Task: estimate the PBEsol ΔSCF on r2SCAN geometries result for Mg on Zn's site next to interstitial H in InGaZnO4 (P2/m) (Ga and Zn ordered in rows, charge +1, atom: O with 1 H at 0.97 Å, 1 Ga at 1.95 Å, 1 Mg at 2.02 Å and 1 Zn at 2.10 Å, 1.0 Å from the defect) (remark: such values missed their lab check).
Answer: ΔEB(O 1s) relative to the same site in the perfect lattice 2.17 eV and O 1s core-level shift with respect to the site-averaged pristine bulk value 2.26 eV